{"formula": "α-cristobalite SiO2(101) with 4.9 single silanols per nm²", "case": "C atom (in C2H6Ga; bonded to 3 H and Ga; one of 2 alike) of the adsorbed product of the step O-H* + GaMe3 → O-GaMe2* + CH4, coverage 0.61 per nm²", "xc": "HSE06 ΔSCF on r²SCAN+rVV10 geometries", "remark": "its lab check passed, but had no case like this; the product may have lower forms", "C 1s core ionization energy (relative to the vacuum level of the surface with no adsorbate, calibrated using one experimental peak) [eV]": 289.27}
{"formula": "hydroxylated α-Al₂O₃(0001) slab carrying 15.3 bridging OH groups per square nanometer of surface", "case": "C atom (in C7H9Ru; bonded to 2 H and 2 C) of the adsorbed product of the step O-H* + Ru(EtCp)2 → O-Ru(EtCp)* + EtCpH, adsorption density 0.73 nm⁻²", "xc": "HSE06 ΔSCF on r²SCAN+rVV10 geometries", "remark": "its lab check passed, but had no case like this; the product may have lower forms", "C 1s core ionization energy (relative to the vacuum level of the surface with no adsorbate, calibrated using one experimental peak) [eV]": 289.51}
{"formula": "gaseous butanol (BuOH)", "case": "C atom (bonded to 3 H and C), isolated molecule", "xc": "RPBE ΔSCF on r²SCAN+rVV10 geometries", "C 1s binding energy (referenced to the vacuum level, calibrated to one measured line) [eV]": 290.39, "ΔBE(C 1s) vs. gas-phase CH₄ (reference C bonded to 4 H) [eV]": -0.45}
{"formula": "amorphous InGaZnO4 with 6.9 OH per nm²", "case": "C atom (bonded to 3 H and C) of intact adsorbed acetic acid, coverage 0.86 per nm²", "xc": "r²SCAN ΔSCF on r²SCAN+rVV10 geometries", "remark": "its lab check passed, but had no case like this; one small patch, and a learned potential made the glass; the surface is metastable, as it has a lower form", "C 1s core ionization energy (relative to the vacuum level of the surface with no adsorbate, calibrated using one experimental peak) [eV]": 290.56}
{"formula": "gaseous diethylzinc (ZnEt2)", "case": "C atom (bonded to 3 H and C; one of 2 alike), isolated gas-phase molecule", "xc": "PBEsol ΔSCF on r²SCAN+rVV10 geometries", "remark": "its lab check passed, but lacked some of these elements", "C 1s binding energy (referenced to the vacuum level, calibrated to one measured line) [eV]": 290.41, "ΔBE(C 1s) vs. gas-phase CH₄ (reference C bonded to 4 H) [eV]": -0.43}
{"formula": "gaseous isopropoxodimethylgallium (GaMe2(OiPr))", "case": "C atom (bonded to 3 H and Ga; one of 2 alike), isolated gas-phase molecule", "xc": "r²SCAN ΔSCF on r²SCAN+rVV10 geometries", "remark": "its lab check passed, but lacked some of these elements", "C 1s binding energy (referenced to the vacuum level, calibrated to one measured line) [eV]": 289.82, "ΔBE(C 1s) vs. gas-phase CH₄ (reference C bonded to 4 H) [eV]": -1.02, "C 1s XPS shift due to initial-state effects, relative to C with 4 bonded H neighbors in CH₄ vapor [eV]": 0.08, "screening contribution to the C 1s binding energy shift with respect to C bound to 4 H atoms in gaseous CH₄ [eV]": -1.10}
{"formula": "bare (110) face of RuAl", "case": "C atom (bonded to 2 H, C and Ga) of intact adsorbed GaEt3, adsorption density 1.00 nm⁻²", "xc": "RPBE ΔSCF on r²SCAN+rVV10 geometries", "remark": "its lab check passed, but had no case like this; partly dissociated, with a bond stretched by over 18%; at best metastable, as a reacted form is lower", "Fermi-referenced C 1s XPS binding energy calibrated to a single measured peak [eV]": 283.75}
{"formula": "bare (101̄0) face of GaN", "case": "C atom (in C2H6N; bonded to 3 H and N; one of 2 alike) of the adsorbed product of the step SiMe3(NMe2) → SiMe3* + NMe2*, adsorption density 1.01 nm⁻²", "xc": "PBEsol ΔSCF on r²SCAN+rVV10 geometries", "remark": "its lab check passed, but had no case like this; the product may have lower forms", "C 1s core ionization energy (relative to the vacuum level of the surface with no adsorbate, calibrated using one experimental peak) [eV]": 289.86}
{"formula": "clean (110) surface of molybdenum", "case": "C atom (in C2H6N; bonded to 3 H and N; one of 2 alike) of reacted Ta(NMe2)5 (split into C8H24N4Ta (on Mo) and C2H6N (on Mo)), adsorption density 0.89 nm⁻²", "xc": "RPBE ΔSCF on r²SCAN+rVV10 geometries", "remark": "its lab check passed, but had no case like this; other products may be lower", "Fermi-referenced C 1s XPS binding energy calibrated to a single measured peak [eV]": 285.37}
{"formula": "clean monoclinic HfO₂(1̄11) surface", "case": "C atom (in C4H12NSi; bonded to 3 H and C; one of 3 alike) of reacted SiH2(NHtBu)2 (split into C4H12NSi (on Hf and O) and C4H10N (on Hf)), adsorption density 0.76 nm⁻²", "xc": "HSE06 ΔSCF on r²SCAN+rVV10 geometries", "remark": "its lab check passed, but had no case like this; other products may be lower", "C 1s core ionization energy (relative to the vacuum level of the surface with no adsorbate, calibrated using one experimental peak) [eV]": 290.47}
{"formula": "Ti₃AlC(001)–amorphous HfO₂–Ti₃AlC(001) junction", "case": "C atom (bonded to 6 Ti at 2.07 to 2.12 Å; 2.0 Å into the electrode from the electrode's outer plane) in a stack", "xc": "PBEsol ΔSCF on r²SCAN geometries", "remark": "atoms' shifts narrowly missed their lab check; one small model of the interface; the stack's own moments are left out", "XPS binding energy of C 1s with respect to the Fermi level, calibrated to a single experimental line [eV]": 282.45, "ΔBE (C 1s, vs. electrode-interior mean) [eV]": 0.00, "C 1s BE shift due to initial-state effects, relative to the average BE inside the electrode [eV]": 0.00, "total minus initial-state C 1s core-level shift, both referenced to the mean line inside the electrode [eV]": 0.00}
{"formula": "bare Si(100), with buckled dimers (p(2×2))", "case": "C atom (bonded to H and 2 C, and to Si of the surface; one of 2 alike) of intact adsorbed MgCp2, coverage 0.85 per nm²", "xc": "HSE06 ΔSCF on r²SCAN+rVV10 geometries", "remark": "its lab check passed, but had no case like this; partly dissociated, with a bond stretched by over 18%", "C 1s core ionization energy (relative to the vacuum level of the surface with no adsorbate, calibrated using one experimental peak) [eV]": 289.93}
{"formula": "clean NiSi(010) (Pnma setting, b the shortest axis)", "case": "C atom (bonded to 3 H and Si) of intact adsorbed SiMeCl3, adsorption density 0.89 nm⁻²", "xc": "r²SCAN ΔSCF on r²SCAN+rVV10 geometries", "remark": "its lab check passed, but had no case like this; the thin slab distorts; the surface is metastable, as it has a lower form; at best metastable, as a reacted form is lower", "Fermi-referenced C 1s XPS binding energy calibrated to a single measured peak [eV]": 284.39}
{"formula": "bare Ru(0001)", "case": "C atom (bonded to 3 H and Pt, and to Ru of the surface; one of 2 alike) of intact adsorbed Pt(MeCp)Me3, coverage 0.99 per nm²", "xc": "RPBE ΔSCF on r²SCAN+rVV10 geometries", "remark": "its lab check passed, but had no case like this; partly dissociated, with a bond stretched by over 18%; at best metastable, as a reacted form is lower", "Fermi-referenced C 1s XPS binding energy calibrated to a single measured peak [eV]": 283.77}
{"formula": "clean (111) surface of rhodium", "case": "C atom (bonded to 3 H and C) of intact adsorbed EtOH, adsorption density 1.01 nm⁻²", "xc": "r²SCAN ΔSCF on r²SCAN+rVV10 geometries", "Fermi-referenced C 1s XPS binding energy calibrated to a single measured peak [eV]": 284.57}
{"formula": "gaseous trimethylsilane (SiHMe3)", "case": "C atom (bonded to 3 H and Si; one of 3 alike), isolated gas-phase molecule", "xc": "PBEsol ΔSCF on r²SCAN+rVV10 geometries", "C 1s binding energy (referenced to the vacuum level, calibrated to one measured line) [eV]": 289.98, "ΔBE(C 1s) vs. gas-phase CH₄ (reference C bonded to 4 H) [eV]": -0.85}
{"formula": "Si-terminated bare CoSi₂(111) surface (outermost trilayer Si-Co-Si)", "case": "C atom (bonded to 3 H and N) of intact adsorbed MeNH2, adsorption density 0.91 nm⁻²", "xc": "r²SCAN ΔSCF on r²SCAN+rVV10 geometries", "remark": "its lab check passed, but had no case like this", "Fermi-referenced C 1s XPS binding energy calibrated to a single measured peak [eV]": 286.24}
{"formula": "bare (0001) face of beta-Si₃N₄", "case": "C atom (in C3H8N; bonded to 2 H, N and C) of the adsorbed product of the step Hf(NEtMe)4 → Hf(NEtMe)3* + NEtMe*, adsorption density 0.67 nm⁻²", "xc": "PBEsol ΔSCF on r²SCAN+rVV10 geometries", "remark": "its lab check passed, but had no case like this; the surface is metastable, as it has a lower form; the product may have lower forms", "C 1s core ionization energy (relative to the vacuum level of the surface with no adsorbate, calibrated using one experimental peak) [eV]": 290.85}
{"formula": "gaseous N,N'-diisopropylacetamidine (HiPr-amd)", "case": "C atom (bonded to H, N and 2 C; C-N 1.46 Å, C-C 1.52 to 1.53 Å), isolated molecule", "xc": "HSE06 ΔSCF on r²SCAN+rVV10 geometries", "C 1s binding energy (referenced to the vacuum level, calibrated to one measured line) [eV]": 291.34, "ΔBE(C 1s) vs. gas-phase CH₄ (reference C bonded to 4 H) [eV]": 0.50}
{"formula": "hydroxylated monoclinic ZrO2(-111), with 4.5 bridging OH per nm²", "case": "C atom (in C7H12HfNO; bonded to H, 2 C and Hf; one of 5 alike) of the adsorbed product of the step O-Hf(C5H5)(NMe2)2* + H2O → O-Hf(C5H5)(NMe2)(OH)* + HNMe2 (earlier: HfCp(NMe2)3 binds at O-H and loses NMe2 as HNMe2), coverage 0.75 per nm²", "xc": "PBEsol ΔSCF on r²SCAN+rVV10 geometries", "remark": "its lab check passed, but had no case like this; the product may have lower forms", "C 1s core ionization energy (relative to the vacuum level of the surface with no adsorbate, calibrated using one experimental peak) [eV]": 289.59}
{"formula": "clean (0001) surface of cobalt", "case": "C atom (in C8H10O2Ru; bonded to 2 H, C and Ru; one of 2 alike) of the adsorbed product of the step Ru(dmbd)(CO)3 → Ru(dmbd)(CO)2* + CO* (dmbd = 2,3-dimethylbutadiene), adsorption density 1.19 nm⁻²", "xc": "PBEsol ΔSCF on r²SCAN+rVV10 geometries", "remark": "its lab check passed, but had no case like this; the product may have lower forms", "Fermi-referenced C 1s XPS binding energy calibrated to a single measured peak [eV]": 283.53}
{"formula": "clean (111) surface of iridium", "case": "C atom (in C2H6Si; bonded to 3 H and Si; one of 2 alike) of the adsorbed product of the step SiMe3* → SiMe2* + Me* (earlier: SiMe3(NMe2) dissociates at its bond to NMe2), adsorption density 0.98 nm⁻²", "xc": "r²SCAN ΔSCF on r²SCAN+rVV10 geometries", "remark": "its lab check passed, but had no case like this; the product may have lower forms", "Fermi-referenced C 1s XPS binding energy calibrated to a single measured peak [eV]": 283.37}
{"formula": "gaseous tris(dimethylamido)bismuth (Bi(NMe2)3)", "case": "C atom (bonded to 3 H and N; one of 6 alike), isolated gas-phase molecule", "xc": "HSE06 ΔSCF on r²SCAN+rVV10 geometries", "remark": "its lab check passed, but lacked some of these elements", "C 1s binding energy (referenced to the vacuum level, calibrated to one measured line) [eV]": 290.78, "ΔBE(C 1s) vs. gas-phase CH₄ (reference C bonded to 4 H) [eV]": -0.06}
{"formula": "O-terminated TiN(111) (1 ML of O on the sites of the next N layer, with H on one third of the O atoms)", "case": "C atom (in C5H9N2, which has no bond to the surface; bonded to H, C and N; one of 2 alike) of reacted 1,3-dimethylimidazol-2-ylidene (turned into C5H9N2 (with H from the slab, with no bond to the surface)), adsorption density 1.08 nm⁻²", "xc": "PBEsol ΔSCF on r²SCAN+rVV10 geometries", "remark": "its lab check passed, but had no case like this; an idealized termination; other products may be lower; the hole is probably overscreened in this small cell; a charge-transfer final state, so the main line may lie higher", "Fermi-referenced C 1s XPS binding energy calibrated to a single measured peak [eV]": 286.57}